First-principles data

Calculations on N$_{2}$ on CN-precovered Mo(110) (5.3 CN/nm²) (simulation cell of 1.12 nm² in the surface plane) with rev-vdW-DF2 (remark: this method missed its lab check on clean surfaces) yield an E$_{ad}$ (negative = bound) of -0.74 eV and a weakening of adsorption relative to the clean surface (positive if weaker) of 0.87 eV.

With HSE06 on r2SCAN geometries, we obtain for SiGe (F-43m) with Ga on 3.12% of the Ge sites (7.3×10²⁰ cm⁻³) (ordered alloy, periodic array of neutral dopants, at the undoped r2SCAN lattice, no spin-orbit coupling) (remark: not checked against measurements) a relative band velocity at E$_{F}$ (doped/undoped, with the dopant-array band-folding correction) of 1.01, an unfolded spectral weight at the Fermi level of 94 %, a gallium admixture in the band at the Fermi energy of 4.2 % and a pre-doping band weight on the replaced atom at E$_{F}$ of 1.9 %.

Calculations on aqueous H⁺ dissociation ([Zn(C$_{6}$H$_{4}$O$_{2}$)(H$_{2}$O)$_{4}$] = [Zn(C$_{6}$H$_{4}$O$_{2}$)(OH)(H$_{2}$O)]⁻ + 2 H$_{2}$O + H⁺) (ligand, in any protonation state: catecholate) with ωB97M-V/SMD//B3LYP-D4 with no outer waters and a literature proton hydration energy (remark: this method missed its lab check; the method's mean absolute error on like measurements is 4.1 log units) yield an acid ionization constant (pK_a) at 25 °C of 6.2 and a ΔG°_rxn(25 °C) of 35.3 kJ/mol.

Calculations on the reaction Al(CH3CH(CH2)CH3)(CH3)* → Al(CH3)* + CH3CH(CH2)CH3* on Al-terminated γ-TiAl(110) with harmonic transition-state theory on rev-vdW-DF2 (remark: this method missed its lab check on barriers; no saddle, as the path falls straight to the products) yield a log₁₀ of the forward rate constant k$_{f}$ (s⁻¹) at 200 °C of 12.3, a log₁₀ of the forward rate constant k$_{f}$ (s⁻¹) at 300 °C of 12.4, a log₁₀ of the forward rate constant k$_{f}$ (s⁻¹) at 400 °C of 12.5 and a common logarithm of the rate constant of the back reaction in s⁻¹ per site, at 300 °C and unit coverages of 10.7.

With r2SCAN-D4//ωB97X-D3(BJ), we obtain for the gas-phase ion-pair formation e⁻ + Mo(NtBu)Me → Mo(NtBu)⁺ + CH3⁻ + e⁻ (remark: not checked against measurements) a 0 K thermochemical threshold energy of 8.77 eV.

With optB88-vdW//rev-vdW-DF2, we obtain for the CH$_{2}$CH$_{2}$CH$_{2}$CH$_{2}$CH$_{2}$ ring adsorbed on Co(0001) (remark: the same calculation in rev-vdW-DF2 missed its lab check) an E$_{ad}$ (negative = bound) of -0.60 eV and an E$_{f}$ (vs. CH$_{4}$(g), H$_{2}$(g)) of 2.87 eV.

Calculations on an O atom (bonded to 2 In and 2 Zn at 2.02 to 2.25 Å) in amorphous 3:1:2 indium-gallium-zinc oxide (pristine, quenched model 6) with r2SCAN with semicore states (remark: such values missed their lab check; a learned potential made the glass) yield a ¹⁷O NMR quadrupolar coupling parameter C_Q of -2.88 MHz.

With r2SCAN with semicore states, we obtain for an O atom (bonded to 4 In at 2.08 to 2.27 Å) in amorphous InZnO_x (In/Zn = 5/1) (pristine, quenched model 2) (remark: such values missed their lab check; a learned potential made the glass) a ¹⁷O NMR quadrupolar coupling parameter C_Q of 2.39 MHz.